First-principles data

Crystal; Space group; System; Functional; Result
Pd2MgLa2; P4/mbm; (100) surface plane, terminated by half a plane of Mg, with Pd beneath; r2SCAN; outward shift δz of outer Mg atoms with respect to mid-slab -0.24 Å
Cu7Ge; Fm-3m; (110) surface plane, terminated by half a plane of Cu, with Cu3Ge beneath; r2SCAN; outward shift δz of outer Cu atoms with respect to mid-slab -0.24 Å
BiPdTe; P213; (110) surface, ending in Bi over BiPd2Te; r2SCAN+rVV10; outward shift δz of outer Bi atoms with respect to mid-slab -0.22 Å
Au2Zr; I4/mmm; (001) surface plane, Au-terminated, with Zr beneath; r2SCAN; outward shift δz of outer Au atoms with respect to mid-slab -0.05 Å